| Crystal | Functional | Remark | Result |
|---|---|---|---|
| surface reaction CH3CH2OH_ads → CH3CH2O_ads + H_ads on single-crystal Mo(110) | harmonic transition-state theory on rev-vdW-DF2 | this method missed its lab check on barriers | log10 of the forward rate constant in s⁻¹ at 200 °C 12.0; log10 of the forward rate constant in s⁻¹ at 300 °C 12.2; log10 of the forward rate constant in s⁻¹ at 400 °C 12.3; common logarithm of the rate constant of the back reaction in s⁻¹ per site, at 300 °C and unit coverages -2.4; base-10 logarithm of the reactive sticking coefficient at 300 °C 0.0 |
| Ru(10-15) surface reaction cyclo[C(CHC)CCCHCH](ad) → cyclo[CCCCHCH](ad) + CHC(ad) | harmonic transition-state theory on RPBE//rev-vdW-DF2 | - | log10 of the forward rate constant in s⁻¹ at 200 °C 1.9; log10 of the forward rate constant in s⁻¹ at 300 °C 3.9; log10 of the forward rate constant in s⁻¹ at 400 °C 5.3; common logarithm of the rate constant of the back reaction in s⁻¹ per site, at 300 °C and unit coverages 2.8 |